monoclinic ZrO2 (P2_1/c), Cl_O-Mg_Zr complex, charge -2, spin 1/2, on the O site with 3 Zr at a mean 2.09 Å, about C1 symmetry, nucleus: Zr with 7 O at 2.04 to 2.30 Å, 5.63 Å from the atom with the most spin by HSE06 hybrid DFT (remark: hardly checked against measurements for such a metal; much of the isotropic part may be the PAW potential's error; the isotropic part is numerically unsure by about 3 MHz; the orbital term is left out, and may be large; the isotropic part lacks core polarization) => smallest-magnitude principal value of the ⁹¹Zr hyperfine tensor -5.54 MHz, zirconium-91 principal hyperfine coupling (intermediate in magnitude) -6.50 MHz, A(⁹¹Zr) principal value (largest in magnitude) -6.85 MHz
ordered Hf0.5Zr0.5O2 (Pc), Sc_Hf-Ta_Hf complex, polar orthorhombic phase, Hf and Zr in alternate (001) planes, charge -1, spin 1/2, about C1 symmetry, nucleus: Zr with 7 O at 2.04 to 2.26 Å, 3.44 Å from the atom with the most spin by HSE06 hybrid DFT (remark: hardly checked against measurements for such a metal; the isotropic part is numerically unsure by about 3 MHz; the isotropic part lacks core polarization) => smallest-magnitude principal value of the ⁹¹Zr hyperfine tensor -8.10 MHz, zirconium-91 principal hyperfine coupling (intermediate in magnitude) -8.68 MHz, A(⁹¹Zr) principal value (largest in magnitude) -9.78 MHz
α-Al2O3 (R-3c), Cl on O's site next to Zr on Al's site, charge 0, spin 1, about C1 symmetry, nucleus: Zr with 5 O at 2.11 to 2.31 Å and 1 Cl at 2.35 Å, part of the defect and with the most spin by HSE06 hybrid DFT (remark: hardly checked against measurements for such a metal; the ground state is unsure; much of the isotropic part may be the PAW potential's error; the isotropic part is numerically unsure by about 3 MHz; the orbital term is left out, and may be large; the isotropic part lacks core polarization) => smallest-magnitude principal value of the ⁹¹Zr hyperfine tensor 79.0 MHz, zirconium-91 principal hyperfine coupling (intermediate in magnitude) 110 MHz, A(⁹¹Zr) principal value (largest in magnitude) 111 MHz
HfO2 (Pca2_1), La_Hf-Zr_Hf complex, charge 0, spin 1/2, about C1 symmetry, nucleus: Zr with 7 O at 1.98 to 2.31 Å, part of the defect, 3.69 Å from the atom with the most spin by HSE06 hybrid DFT (remark: a lower, rearranged state exists; the isotropic part is numerically unsure by about 3 MHz; the electron may be partly the host's own; the isotropic part lacks core polarization) => smallest-magnitude principal value of the ⁹¹Zr hyperfine tensor 0.02 MHz, zirconium-91 principal hyperfine coupling (intermediate in magnitude) 0.20 MHz, A(⁹¹Zr) principal value (largest in magnitude) 0.34 MHz
C-type Y2O3, Zr_Y, charge 0, spin 1/2, on the Y site with 6 O at a mean 2.28 Å, about C3 symmetry, nucleus: Zr with 6 O at 2.17 to 2.25 Å, part of the defect and with the most spin by HSE06 hybrid DFT (remark: hardly checked against measurements for such a metal; much of the isotropic part may be the PAW potential's error; the isotropic part is numerically unsure by about 3 MHz; the orbital term is left out, and may be large; the isotropic part lacks core polarization) => smallest-magnitude principal value of the ⁹¹Zr hyperfine tensor -48.2 MHz, zirconium-91 principal hyperfine coupling (intermediate in magnitude) -48.2 MHz, A(⁹¹Zr) principal value (largest in magnitude) -78.6 MHz
wurtzite AlN (P63mc), O on N's site next to Zr on Al's site, charge -1, spin 1/2, about Cs symmetry, nucleus: Zr with 1 O at 2.11 Å and 4 N at 2.11 to 2.80 Å, part of the defect and with the most spin by HSE06 hybrid DFT (remark: hardly checked against measurements for such a metal; much of the isotropic part may be the PAW potential's error; the isotropic part is numerically unsure by about 3 MHz; the orbital term is left out, and may be large; the isotropic part lacks core polarization) => smallest-magnitude principal value of the ⁹¹Zr hyperfine tensor 9.40 MHz, zirconium-91 principal hyperfine coupling (intermediate in magnitude) 17.2 MHz, A(⁹¹Zr) principal value (largest in magnitude) 59.6 MHz